Simulation summary

Task: estimate the rev-vdW-DF2 result for the band of the rock of CH2 bonded to C and N (mixed with the rock of CH3 bonded to C; 3 modes per cell) at the reacting site after the step Si-H* + Hf(NEtMe)4 → Si-Hf(NEtMe)3* + HNEtMe on hydrogen-terminated silicon (111) with one hydrogen atom on every surface atom (lateral cell size 1.2 nm²) (remark: the product may have lower forms).
Answer: intensity-weighted ⟨ν̃_harm⟩ 770 1/cm

Task: estimate the DFT (PBEsol) result for the band of the twist of CH2 bonded to two C (one mode per cell) at the reacting site after the step O-H* + Si(nPr)Cl3 → O-Si(nPr)Cl2* + HCl on α-cristobalite SiO2(101) with 4.9 single silanols per nm² (1.6 nm² cell) (remark: such values missed their lab check in r2SCAN+rVV10; the product may have lower forms).
Answer: harmonic vibrational frequency 1278 1/cm

Task: estimate the RPBE at r²SCAN's lattice result for a C substitutional on Si in beta-silicon nitride (P6_3/m) (charge +1, Cs symmetry, local vibrational mode: the 2nd highest of 2).
Answer: harmonic frequency 1197 1/cm

Task: estimate the PBEsol at r²SCAN's lattice result for an interstitial H atom in HfZrO4 (HZO) (Pc) (polar orthorhombic phase, Hf and Zr in alternate (001) planes, charge +1, C1 symmetry, local vibrational mode: the highest of 3, mainly a stretch of O-H).
Answer: harmonic frequency 3357 1/cm

Q: What does r²SCAN+rVV10 give for the band of the antisymmetric N-C stretch of CH3 bonded to N (mixed with the bend of OH bonded to two Al; rock of CH3 bonded to N; one mode per cell) at the reacting site after the step O-H* + SiMe2(NMe2)2 → O-SiMe2(NMe2)* + HNMe2 on hydroxylated α-Al2O3(0001), with 15.3 bridging OH per nm² (1.4 nm² cell) (remark: such values missed their lab check in r2SCAN+rVV10; the product may have lower forms)?
A: The harmonic vibrational frequency is 1199 1/cm.

Q: What does ωB97X-D3(BJ) give for gaseous TiH2⁺ (quartet, rearranged, cation of: titanium dihydride)?
A: The harmonic normal-mode frequency no. 1 of 3 counted from the lowest is 969 1/cm, the harmonic normal-mode frequency no. 2 of 3 counted from the lowest is 1231 1/cm and the harmonic normal-mode frequency no. 3 of 3 counted from the lowest is 4016 1/cm.

Q: What does rev-vdW-DF2 give for the band of the bend of OH bonded to two Hf (mixed with the Hf-O stretch of OH bonded to two Hf; the 4th highest in wavenumber of 5 such; one mode per cell) at the reacting site before the step O-H* + O-HfCl3* → (O)2HfCl2* + HCl (earlier: HfCl4 binds at O-H and loses Cl as HCl) on hydroxylated m-HfO2(-111) (2.3 terminal OH and 2.3 μ-OH per nm²) (lateral cell size 1.3 nm²) (remark: such values missed their lab check in r2SCAN+rVV10; less sure, as it couples to atoms that were held)?
A: The harmonic vibrational frequency is 592 1/cm.

Q: What does RPBE at r²SCAN's lattice give for the Al–C complex (Al_In–C_O) in bixbyite indium sesquioxide (charge +2, C1 symmetry, local vibrational mode: the 3rd highest of 7) (remark: its lab check passed, but had no case like this; the structure may be metastable in r2SCAN)?
A: The harmonic frequency is 796 1/cm.

Q: What does HSE06 hybrid DFT give for the N–H complex (N_Ge–H_i) in Ge (germanium) (at the measured lattice, charge 0, C3v symmetry, local vibrational mode: the 3rd highest of 4)?
A: The ω_harm (64-site cell, 1 k-point) is 441 1/cm.

Task: estimate the ωB97X-D3(BJ) result for gaseous BClI2 (name: chlorodiiodoborane).
Answer: harmonic normal-mode frequency no. 1 of 6 counted from the lowest 117 1/cm, harmonic normal-mode frequency no. 2 of 6 counted from the lowest 172 1/cm, harmonic normal-mode frequency no. 3 of 6 counted from the lowest 294 1/cm, harmonic normal-mode frequency no. 4 of 6 counted from the lowest 363 1/cm, harmonic normal-mode frequency no. 5 of 6 counted from the lowest 771 1/cm and harmonic normal-mode frequency no. 6 of 6 counted from the lowest 927 1/cm

Task: estimate the DFT (PBEsol) result for the band of the C-C stretch of CH3 bonded to C (mixed with the rock of CH3 bonded to C; skeletal bend at S bonded to C and three Mo; one mode per cell) at the reacting site after the step EtSH → SEt* + H* (EtSH dissociates at a bond to H) on bare Mo(110) (1.1 nm² cell) (remark: such values missed their lab check in r2SCAN+rVV10; the product may have lower forms).
Answer: harmonic vibrational frequency 1043 1/cm

Q: What does DFT (PBEsol) give for the band of the umbrella of CH3 bonded to Si (one mode per cell) at the reacting site before the step Cl* + SiMe3* → SiMe3Cl (earlier: SiMe3Cl dissociates at its bond to Cl) on bare ruthenium (0001) substrate (lateral cell size 1.0 nm²) (remark: such values missed their lab check in r2SCAN+rVV10)?
A: The harmonic vibrational frequency is 1178 1/cm.